First-principles data

Within DFT (PBE), monoclinic Nb6C5 (ε_[100] = +2.4%, uniaxial) is found to have a longest distance from C to its first shell of neighbours of 2.312 Å and a mean transverse strain of -0.526 %. C1 Hf1 N1 Zr1 (Pm) (ε_[010] = +2%, uniaxial) was studied in DFT (PBEsol), where its longest distance from C to its first shell of neighbours equals 2.325 Å and its mean transverse strain equals -0.420 %. ordered Ta0.75Nb0.25C (Cmmm) was studied in DFT (PBE), where its longest distance from C to its first shell of neighbours equals 2.252 Å. Within DFT (PBEsol), Ti4AlSiC2 (Pm) (at 10 GPa) is found to have a longest distance from C to its first shell of neighbours of 2.066 Å and a change in volume of -5.548 %. C2 Pb1 Si1 (Pmm2) (at 1.5 GPa) was studied in rev-vdW-DF2, where its longest distance from C to its first shell of neighbours equals 1.504 Å and its change in volume equals -2.753 %. cementite (Fe3C) (Pnma) (+1% uniaxial strain along [001]) was studied in DFT (PBE), where its longest distance from C to its first shell of neighbours equals 2.012 Å and its mean transverse strain equals -0.301 %. Zr2TiNbC2Si2 (Pmm2) (+0.8% biaxial strain in the (010) plane) was studied in r2SCAN meta-GGA, where its longest distance from C to its first shell of neighbours equals 2.412 Å and its strain normal to the (010) plane equals -0.284 %. Within r2SCAN meta-GGA, C1 Si7 (C2/m) ((001) biaxial strain, ε = +2.25%) is found to have a longest distance from C to its first shell of neighbours of 2.159 Å and a strain normal to the (001) plane of -0.999 %. Within r2SCAN meta-GGA, TiTaC2 (C2/m) (+2.25% uniaxial strain along [001]) is found to have a longest distance from C to its first shell of neighbours of 2.270 Å and a mean transverse strain of -0.443 %. C4 Nb1 Ta2 Ti1 (C2/m) (ε_[100] = -1%, uniaxial) was studied in r2SCAN meta-GGA, where its longest distance from C to its first shell of neighbours equals 2.249 Å and its mean transverse strain equals 0.233 %. Within DFT (PBE), V3Hf2Ta3C8 (Pm) (+2% biaxial strain in the (100) plane) is found to have a longest distance from C to its first shell of neighbours of 2.419 Å and a strain normal to the (100) plane of -0.936 %. Within DFT (PBEsol), C1 N1 Nb1 Ta1 (Cm) (ε_[010] = -1.2%, uniaxial) is found to have a longest distance from C to its first shell of neighbours of 2.240 Å and a mean transverse strain of 0.302 %. Within DFT (PBEsol), SrC2N2S2 (C2/c) (-0.8% uniaxial strain along [010]) is found to have a longest distance from C to its first shell of neighbours of 1.188 Å and a mean transverse strain of 0.320 %. Within DFT (PBEsol), YRe2SiC (Cmcm) (-0.75% uniaxial strain along [100]) is found to have a longest distance from C to its first shell of neighbours of 1.931 Å and a mean transverse strain of 0.246 %. Within DFT (PBEsol), C1 N6 Si1 W8 (Fmm2) (ε_[100] = -3%, uniaxial) is found to have a longest distance from C to its first shell of neighbours of 2.405 Å and a mean transverse strain of 1.028 %. Within rev-vdW-DF2, carbon (Fmmm) (ε_[100] = -1%, uniaxial) is found to have a longest distance from C to its first shell of neighbours of 1.423 Å and a mean transverse strain of 0.106 %. Within DFT (PBEsol), C4 Ta2 Ti1 V1 (P2/m) ((001) biaxial strain, ε = +2%) is found to have a longest distance from C to its first shell of neighbours of 2.219 Å and a strain normal to the (001) plane of -1.226 %. C3 Ge2 Si5 (Imm2) (ε_[001] = +3%, uniaxial) was studied in DFT (PBE), where its longest distance from C to its first shell of neighbours equals 1.951 Å and its mean transverse strain equals -0.709 %. C1 Si9 (Imm2) was studied in DFT (PBEsol), where its longest distance from C to its first shell of neighbours equals 2.084 Å. zeta-Fe2N-type tungsten semicarbide ((001) biaxial strain, ε = -1.6%) was studied in DFT (PBE), where its longest distance from C to its first shell of neighbours equals 2.122 Å and its strain normal to the (001) plane equals 1.386 %. C5 Ge1 Si6 (Cm) ((001) biaxial strain, ε = -0.5%) was studied in DFT (PBE), where its longest distance from C to its first shell of neighbours equals 2.002 Å and its strain normal to the (001) plane equals 0.160 %. C1 N2 Nb2 Ta1 (C2/m) (at 8 GPa) was studied in DFT (PBE), where its longest distance from C to its first shell of neighbours equals 2.189 Å and its change in volume equals -2.438 %. Within DFT (PBEsol), C1 N4 Ta2 W3 (Amm2) (ε_[001] = -0.5%, uniaxial) is found to have a longest distance from C to its first shell of neighbours of 2.220 Å and a mean transverse strain of 0.112 %. Within DFT (PBEsol), C1 Si4 (C2/m) (at 6 GPa) is found to have a longest distance from C to its first shell of neighbours of 1.932 Å and a change in volume of -5.040 %.